{"compound": "La2STe2 (110) surface", "space_group": "Cmc2_1", "system": "8.7 Å thin film", "method": "HSE06", "calculated smallest direct gap [eV]": 1.993}
{"compound": "YLi2CsBr6", "space_group": "P1", "system": "neutral V(Br) (site 4 of 6), 30-atom supercell, referenced to the pure elements", "method": "r²SCAN+D3(BJ)", "remark": "doubtful: it includes the strain energy of another functional's geometry", "defect formation energy [eV]": 4.53}